Calculated properties

Q: What does DFT-HSE06 give for Au12InSi [R-3] (remark: doubtful: it includes the strain energy of another functional's geometry)?
A: The excess enthalpy over a mechanical mixture of R-3 Au6Si and R-3 Au6In is -20.96 meV/atom.